Computed values

According to HSE06, hexagonal GaPtZr (P6_3/mmc) (remark: without LO-TO splitting) has a maximum zone-center phonon frequency (no LO-TO splitting) of 252 1/cm.
According to MACE-MPA-0 (machine-learned potential), tetragonal Pd2CoFe3 (P4/mmm) has a lowest optical-branch frequency at the BZ center (negative for an imaginary mode) of 83.40 1/cm.
According to r2SCAN, FeB-type titanium monoboride has an electronic DOS in a window of about ±0.2 eV centered on the Fermi energy of 0.458 states/eV per atom.
According to MACE-MPA-0 (machine-learned potential), tetragonal Mg2SiGeAs4 (I-4) has an enthalpy of formation of -0.29 eV/atom.
At the DD-RSH-CAM level, rhombohedral YRbSeTe (R3m) shows a calculated bandgap energy of 2.53 eV.
According to HSE06, monoclinic AlGaS2Se (Cm) ((100) biaxial strain, ε = +1%) has a calculated minimum direct band gap of 3.046 eV, an energy relative to the unstrained structure of 1.240 meV atom⁻¹ and a direction-averaged in-plane stress σ_ip (positive for tension) of 0.832 GPa.
According to rev-vdW-DF2, orthorhombic CaSeS (Cmcm) has an electronic DOS in a window of about ±0.2 eV centered on the Fermi energy of 0.043 states/eV per atom.
At the OFR2 level, infinite-layer CuCaO2 shows an enthalpy of formation of -1.90 eV/atom.
At the r²SCAN+D3(BJ) level, hexagonal ordered Ge0.5Si0.5C (P-6m2) (ε_[11-20] = +0.5%, uniaxial) shows an energy relative to the unstrained structure of 0.483 meV atom⁻¹ and a uniaxial stress (+ tensile, − compressive) of 2.178 GPa.
At the rVV10 level, trigonal Mo2WS5Se (P3m1) shows a lowest optical-branch frequency at the BZ center (negative for an imaginary mode) of 22.06 1/cm.
At the HSE12s level, TaPt (P4/nmm) shows a volume of 16.6 Å3/atom.
According to PBEsol, orthorhombic Al2NiSc (Cmcm) has an electronic DOS in a window of about ±0.2 eV centered on the Fermi energy of 0.428 states/eV per atom.
At the r2SCAN level, orthorhombic WRu3O8 (Immm) shows an enthalpy of formation of -1.47 eV/atom.
At the LDA level, HfTiZnGa (I-4m2) shows an enthalpy of formation of -0.37 eV/atom.
At the r²SCAN+rVV10 level, orthorhombic NiCoMn2Y2Ge4 (C222) shows an electronic DOS in a window of about ±0.2 eV centered on the Fermi energy of 0.408 states/eV per atom, an electron spin polarization in an energy window around E_F of 8.01 % and a highest spin moment of any atom of 3.553 μB.
At the PBEsol level, tetragonal CsKO (P4/nmm) shows a m_e* of 0.53 m₀.
At the PET-OMat-S (machine-learned potential) level, kesterite SnZnAg2Te4 ((001) biaxial strain, ε = +1.5%) shows an energy relative to the unstrained structure of 1.881 meV atom⁻¹ and a direction-averaged in-plane stress σ_ip (positive for tension) of 0.592 GPa.
According to PBEsol, SrMgZn2Ge2 (P-3m1) has a lowest optical-branch frequency at the BZ center (negative for an imaginary mode) of 39.72 1/cm.
At the r²SCAN+rVV10 level, triclinic AlInBeSe3S (P1) shows a m_e* of 0.23 m₀.
At the SevenNet-0 (machine-learned potential) level, tetragonal Ga2AgSbTe2 (I-4m2) (at the lattice parameters of AgGa2AsTe2) (remark: without LO-TO splitting) shows a maximum zone-center phonon frequency (no LO-TO splitting) of 211 1/cm.
According to HISS, In8P7As (F-43m) has a calculated minimum direct band gap of 1.575 eV.
At the WC level, infinite-layer CuSrO2 (P4/mmm) (ε_[100] = +2.25%, uniaxial) shows an electronic DOS in a window of about ±0.2 eV centered on the Fermi energy of 0.182 states/eV per atom and a mean magnitude of the group velocity on the Fermi surface of 6.696 10⁵ m/s.
According to r2SCAN, rhombohedral SnCd4Se3Te2 (R3m) has a volume of 25.8 Å3/atom.
At the LAK level, ZrVW2 (P4/mmm) (on the lattice of NbVW2) shows a calculated bandgap energy of 0.00 eV.
According to HSE06+D3, monoclinic CuBO2 (C2/c) has a calculated bandgap energy of 3.65 eV.
According to HSE06, orthorhombic SnGe4Si (Imm2) (at 4.5 GPa) (remark: without LO-TO splitting) has a maximum zone-center phonon frequency (no LO-TO splitting) of 404 1/cm.
According to GLLB-SC, monoclinic Al4SiGe3P4 (Cm) ((001) biaxial strain, ε = -2%) has a calculated minimum direct band gap of 1.276 eV.
At the PBEsol level, tetragonal Sn2Co2Ba (I4/mmm) (at the lattice parameters of BaIr2Sn2) (remark: without LO-TO splitting) shows a maximum zone-center phonon frequency (no LO-TO splitting) of 236 1/cm.
At the HSE06 level, CaMgIn (P4/nmm) (at 3 GPa) shows a volume of 26.3 Å3/atom.
At the PBEsol level, cubic GaGd3O (Pm-3m) (ε_[001] = -2.4%, uniaxial) (remark: not the ground state) shows an electronic DOS in a window of about ±0.2 eV centered on the Fermi energy of 0.978 states/eV per atom, an electron spin polarization in an energy window around E_F of -49.42 %, a highest spin moment of any atom of 6.898 μB, an energy relative to the unstrained structure of 6.224 meV atom⁻¹ and a uniaxial stress (+ tensile, − compressive) of -4.162 GPa.
At the rev-vdW-DF2 level, rhombohedral Ge2Bi2Te5 (R3m) shows a calculated bandgap energy of 0.26 eV.
According to HSE06, Ba2Cd2As2O (I4/mmm) (on the lattice of Ba2Mg2As2O) (remark: doubtful) has a calculated bandgap energy of 0.24 eV.